* a free-standing (112) film of 6 cation layers cut from anatase (I41/amd) TiO2, at -2% biaxial strain, bare: r2SCAN+rVV10 (remark: not checked against measurements) mean bond length in cation layer 1 (counted from the surface, mean of both faces) 1.852 Å, mean bond length in cation layer 2 (counted from the surface, mean of both faces) 1.930 Å, mean bond length in cation layer 3 (counted from the surface, mean of both faces) 1.935 Å